single Mo adatom on Al(111) with Zn in a quarter of its top layer | GGA-PBEsol (remark: not checked against measurements; the adatom is metastable, as it's lower once it enters or rearranges the surface; it may sink or react before it hops; the adatom is partly embedded, or the surface buckles under it; functionals disagree on its spin; the added element's arrangement is assumed) | hopping diffusion barrier in the easiest direction: 0.819 eV | barrier for exchange with a surface atom: 0.032 eV
freestanding (010)-oriented ZrO2 thin film 2 cation layers thick, cut from the ferroelectric orthorhombic Pca2_1 phase, polar axis: c, surface substitution: one O by 2 F, substitutions per face: 2, cell area: 27 Å² | r2SCAN+rVV10 (remark: not checked against measurements; it may have no barrier to the lower form; only metastable; the k-mesh can miss a band edge) | ionisation energy (mean of both faces): 10.32 eV | electron affinity (mean of both faces): 4.83 eV | calculated band gap (counting any surface states): 5.49 eV
breaking of the Ge-O bond by HCl(aq) in germanium silicate modeled as the cluster GeF3-OSi(OH)3, associative route in 1 M pre-associated etchant with 3 extra explicit solvent waters | ωB97M-V/SMD//B3LYP-D4 (remark: this method missed its lab check) | Gibbs energy of the reactant complex relative to the separated reactants (25 °C): 15.4 kJ/mol | Gibbs energy of the first intermediate relative to the separated reactants (adduct, 25 °C): -36.2 kJ/mol | Gibbs energy of the second transition state relative to the separated reactants (Ge-O forms, 25 °C): -19.4 kJ/mol | Gibbs energy of the second intermediate relative to the separated reactants (adduct, 25 °C): -33.8 kJ/mol | Gibbs energy of the third intermediate relative to the separated reactants (adduct, 25 °C): -41.2 kJ/mol | Gibbs energy of the fourth intermediate relative to the separated reactants (adduct, 25 °C): -21.2 kJ/mol
amorphous mixed oxide of indium, gallium and zinc in the atomic proportions 1:4:1, In atom (neighbours O at 2.02, 2.05, 2.10, 2.13 and 2.59 Å; nearest metal Ga at 3.15 Å; 7.07 Å from the defect) at an O vacancy holding one H (charge 0; as H on metal; the missing O was bonded to 1 In, 1 Ga and 1 Zn; nearest metals Zn at 2.3 Å, Ga at 2.4 Å, In at 2.6 Å, Ga at 2.9 Å and Zn at 3.1 Å) | r²SCAN (remark: a learned potential made the glass; this form is never the stable one in HSE06) | net s spin on the atom (in its PAW sphere): 0.002 electrons | net p spin on the atom (in its PAW sphere): 0.001 electrons | net d spin on the atom (in its PAW sphere): 0.000 electrons
a Si vacancy near the interface of Si2N2O on Si(001), 0.9 Å into the Si from interface 2, at a site bonded to 1 N + 1 O + 2 Si | HISS (remark: one site in one model; the carrier is trapped on other atoms nearby; a broken-symmetry spin state; the same calculation in HSE06 missed its lab check) | effective correlation energy U (charge 0): 0.83 eV
the aqueous reaction SiF3(Ge(SiH3)3) + H2O2 → SiF3(OGe(SiH3)3) + H2O, undissociated molecules at 1 mol/L in pure water, no explicit solvent | DLPNO-CCSD(T)/CBS//B3LYP-D4 plus ωB97M-V/SMD solvation (remark: checked against only a few measurements) | Gibbs energy of reaction at 25 °C: -451.2 kJ/mol
zinc blende GaAs (space group F-43m, no. 216), nearest-neighbor Li_i–Si_As pair, charge 0, C3v symmetry, local vibrational mode: the 3rd highest of 4, shared by the defect's Si and Li, 2-fold degenerate | PBEsol at r2SCAN's lattice | harmonic wavenumber (64-site cell, one k-point): 346 cm-1
hexagonal La2O3 (space group P-3m1, no. 164), Fe_La defect, spin-7/2 center with charge +2, near-Cs symmetry | PBEsol on HSE06 geometries (remark: not a gapped ground state in this method) | net spin on all the Fe atoms: 3.93 electrons | net spin on all the La atoms: 0.07 electrons | net spin on all the O atoms: 3.00 electrons
reaction Pt(MeCp)(CH3)3* + O* → Pt(CH3)3* + cyclo[C(CH3)(O)CHCHCHCH]* on Pt(111) | optB88-vdW//rev-vdW-DF2 (remark: this method puts whole depositions too far uphill) | reaction energy (each species adsorbed separately): -2.06 eV
2H-MoSe2, Ag_i defect | DD-RSH-CAM (remark: a lower state may be missing; a further charge may be stable; this method missed its lab check) | highest stable charge: 1 e | lowest stable charge: 0.00 e
bare Pnma-NiSi(010) (shortest cell edge along b), surface Ni atom (bonded to 4 Si, and to N of the adsorbate; 0.4 Å above the adsorbate-free surface's top heavy atom) beside intact adsorbed Hf(NEtMe)4, θ = 0.44 nm⁻² | RPBE ΔSCF on r2SCAN+rVV10 geometries (remark: its lab check passed, but had no case like this; the thin slab distorts; the surface is metastable, as it has a lower form; its calibration, in a metal, may not carry over) | core-level Ni 2p3/2 binding energy (from the Fermi level, calibrated to one measured line): 853.06 eV
OH adsorbed on Si(111), with one OH on each top Si atom, intact molecule, surface coverage 0.87 nm^-2 | rev-vdW-DF2//r2SCAN+rVV10 (remark: not checked against measurements; an idealized termination; a bond of the surface opens) | adsorption energy (negative if bound): -2.80 eV
GaP (F-43m) with Be replacing 1.56% of the Ga atoms (3.9×10²⁰ cm⁻³), periodic neutral impurities, r2SCAN lattice of the undoped host, spin-orbit coupling neglected | r²SCAN (remark: not checked against measurements) | shift of the valence band edge on doping (aligned at the host's cores): 0.032 eV | spectral weight kept by the valence band edge: 99 % | share of the valence band edge on Be: 0.4 % | shift of the conduction band edge on doping (aligned at the host's cores): 0.029 eV | spectral weight kept by the conduction band edge: 100 % | share of the conduction band edge on Be: 0.2 %
ordered Hf0.5Zr0.5O2 (space group Pc, no. 7), nearest-neighbor H_i–La_Zr pair, polar orthorhombic phase, Hf and Zr in alternate (001) planes, charge +1, spin 1/2, about C1 symmetry, nucleus: La with 8 O at 2.30 to 2.91 Å and 1 H at 2.92 Å, part of the defect, 2.31 Å from the atom with the most spin | HSE (remark: a lower, rearranged state exists; the isotropic part lacks core polarization) | principal ¹³⁹La hyperfine value (smallest in size): 78.8 MHz | principal ¹³⁹La hyperfine value (middle in size): 79.5 MHz | principal ¹³⁹La hyperfine value (largest in size): 227 MHz
O-vacancy defect in a-In-Al-Zn-O of metal composition In:Al:Zn = 3:1:2 (atomic) | HISS (remark: a learned potential made the glass; not checked against measurements; some of its traps are shallow in r2SCAN, and may ionise in a larger cell) | standard deviation over sites of the transition level (+2/0): 0.41 eV | standard deviation over sites of the transition level (+2/0, after any downhill hop at each charge): 0.39 eV | standard deviation over sites of the transition level (+2/0, with both charges kept at one site): 0.40 eV
reaction CN* → C* + N* on Ru/Si-terminated CsCl-type RuSi(110) precovered with 14.4 Si per nm², lateral cell area: 0.97 nm² | harmonic transition-state theory on r2SCAN+rVV10//rev-vdW-DF2 (remark: the same calculation in rev-vdW-DF2 missed its lab check on clean surfaces' barriers; the surface itself rearranges; only an estimate, as no saddle converged) | log10 of the backward rate constant in s⁻¹ (300 °C, per site at unit coverages): -9.1
breakup of free Co(CF3)(CO)4⁺ into the CO⁺ fragment ion and its neutral partner Co(CF3)(CO)3 | ωB97M-V//ωB97X-D3(BJ) (remark: not checked against measurements; the double hybrid and the other functionals disagree; a ground state's spin is unsure) | dissociation energy at 0 K: 7.50 eV
short-circuited TiN(111)/Pca2_1-Hf0.5Zr0.5O2(001)/TiN(111) heterostructure with each electrode terminated by its N plane, 8 cation planes thick, ordered alloy, rock-salt TiN strained to fit the film, abrupt single-domain model, polarization counted from cubic fluorite, with 1/2 O added and 1/2 H added for each outermost cation at its top interface, at the top electrode | PBEsol with a finer k-mesh on r2SCAN+rVV10 geometries (remark: the same calculation in r2SCAN+rVV10 missed its lab check; an electrode reconstructed; includes any change in the interface's bonding) | change in the electron barrier on polarization switching (pointing away from the electrode minus toward it): 0.80 eV
reaction AlH3(N(CH3)3)* → AlH2(N(CH3)3)* + H* on Ru(0001) precovered with 11.8 F per nm², lateral cell area: 1.02 nm² | harmonic transition-state theory on r2SCAN+rVV10//rev-vdW-DF2 (remark: the same calculation in rev-vdW-DF2 missed its lab check on clean surfaces' barriers; an adsorbed state may be short-lived; it may split as it lands; the saddle has no imaginary mode on a rigid slab; the saddle is mainly another motion than the bond's breaking; may be too fast, as any rise to the separated fragments isn't counted) | log10 of the forward rate constant in s⁻¹ (200 °C): 12.1 | log10 of the forward rate constant in s⁻¹ (300 °C): 12.2 | log10 of the forward rate constant in s⁻¹ (400 °C): 12.2
single Au atom adsorbed at the B step edge (triangular microfacet) of Rh(111) | transition-state theory on RPBE with PBEsol's prefactor (remark: the same calculation in r2SCAN+rVV10 missed its lab check on barriers; only a scale, as the barrier is under 3 kT) | rate per path of hopping on the terrace (250 °C): 9.4e+10 s⁻¹ | rate per path of hopping on the terrace (400 °C): 1.6e+11 s⁻¹
gas-phase ligand-exchange reaction Pt(CH2CHCH2)2 + BH3 → PtH(CH2CHCH2) + BH2CH2CHCH2 | ωB97X-D3(BJ) | transition-state entropy at 298 K and 1 bar (relative to the separated reactants, singlet path, step 1 of 2): -141.9 J/(mol K) | zero-point contribution to the transition-state enthalpy (relative to the separated reactants, singlet path, step 1 of 2): 9.0 kJ/mol
diffusion of the interstitial F along the Σ3 (112)[1-10] symmetric tilt grain boundary in CsCl-type RuAl | GGA-PBEsol (remark: not checked against measurements) | migration barrier (along [1-10]): 0.83 eV | migration barrier (along [11-1]): 1.25 eV | migration barrier in the easiest direction minus the bulk's: 0.71 eV | migration barrier in the easiest direction minus the bulk's, plus the segregation energy: -0.58 eV
splitting of chemisorbed SiHBr2 into adsorbed SiHBr and a bromine adatom on Si-terminated Mo5Si3(110) | optB88-vdW//rev-vdW-DF2 (remark: the same calculation in rev-vdW-DF2 missed its lab check) | activation barrier from the adsorbed reactant: 0.81 eV
amorphous In-Ga-Zn oxide (In:Ga:Zn = 3:2:1), O atom (bonded to 2 In and 1 Zn; to 2 In, 1 Ga and 1 Zn without the defect; 3.51 Å from the defect) at interstitial H (charge +1; as a hydroxyl; nearest metals Ga at 2.5 Å, In at 2.6 Å, In at 2.7 Å, In at 2.8 Å and In at 2.8 Å) | HSE06 on r2SCAN geometries (remark: such values missed their lab check; a learned potential made the glass) | quadrupole coupling C_Q of ¹⁷O: 4.26 MHz
(0001)-oriented β-Si3N4 with 6.0 NH2 and 6.0 NH surface species per nm², band of the Si-N stretch of NH2 bonded to Si (mixed with the motion of the slab's own bonds; 5 modes per cell) at the reacting site before the step N-H* + Hf(NEtMe)4 → N-Hf(NEtMe)3* + HNEtMe, A_cell = 1.5 nm² | r2SCAN+rVV10 (remark: such values missed their lab check in r2SCAN+rVV10) | harmonic wavenumber (intensity-weighted mean): 834 cm-1 | harmonic wavenumber with D in place of H: 791 cm-1
initially bare MgO(100) in which 11.4 O per nm² have been substituted by S, A = 1.41 nm² per surface cell | HSE06//r2SCAN+rVV10 (remark: a rebuilt layer, which a real surface needn't reach; the slab may be too thin) | shift of the vacuum level from the unmodified surface (against the potential deep in the slab): 2.43 eV
amorphous mixed oxide of indium, gallium and zinc in the atomic proportions 1:3:2, Zn atom (with a share of the trapped electrons; neighbours O at 1.99, 2.03 and 2.18 Å; nearest metal In at 2.72 Å; 1.41 Å from the defect) at an O vacancy (charge 0; the missing O was bonded to 2 In and 2 Zn; nearest metals Zn at 1.4 Å, In at 1.8 Å, Zn at 2.3 Å, In at 3.1 Å and Zn at 3.2 Å) | HSE06 on r2SCAN geometries (remark: such values missed their lab check; a learned potential made the glass; the sign means little, as η is near 1) | quadrupole coupling C_Q of ⁶⁷Zn: -15.5 MHz | field-gradient asymmetry η: 0.95
in-layer Ru interstitial defect in free-standing ML 2H-WSe2 | HSE (remark: the same atoms are lower as another defect; not checked against measurements) | binding energy of the free neutral atom to the sheet (positive if bound): 0.63 eV
gas-phase abstraction Ru(p-cymene)(trimethylenemethane) + CH3 → Ru(cyclo[C(CH(CH3)2)CHCHC(CH2)CHCH])(trimethylenemethane) + CH4, cymene: p-cymene, tmm: trimethylenemethane | ωB97M-V//ωB97X-D3(BJ) | Eckart tunneling factor at the highest transition state (100 °C): 12 | Eckart tunneling factor at the highest transition state (200 °C): 4.2 | Eckart tunneling factor at the highest transition state (300 °C): 2.6 | Eckart tunneling factor at the highest transition state (400 °C): 2
pristine W(110), N atom (bonded to 2 C and Si, and to W of the surface) of intact adsorbed trimethyl(pyrrolidino)silane, θ = 0.88 nm⁻² | r2SCAN ΔSCF on r2SCAN+rVV10 geometries (remark: its lab check passed, but had no case like this) | core-level N 1s binding energy (from the Fermi level, calibrated to one measured line): 399.33 eV
amorphous gallium zinc oxide with an atomic Ga:Zn ratio of 2:1, O atom (bonded to 3 Ga; 2.81 Å from the defect) at an O vacancy (charge +2; the missing O was bonded to 2 Ga and 1 Zn; nearest metals Zn at 2.2 Å, Ga at 2.7 Å, Ga at 3.3 Å, Ga at 3.5 Å and Zn at 3.5 Å) | r²SCAN (remark: not checked against measurements; a learned potential made the glass; without the cell's charged background, about 0.2 eV higher per unit of positive charge; with the core hole its sign may differ) | initial-state O 1s binding-energy shift (relative to its element's mean in the defect-free film): 1.03 eV | initial-state O 1s binding-energy shift (relative to the same atom without the defect): 0.39 eV
wurtzite AlN, nearest-neighbor V_Al–Zn_Al pair, total magnetic moment 2 μB for q = 0 and 3 μB for q = -1 | DD-r2SCAN (remark: the spin is unsure; may be a broken-symmetry spin state) | transition level above valence band (0/-1): 2.17 eV | transition level below conduction band (0/-1): 4.48 eV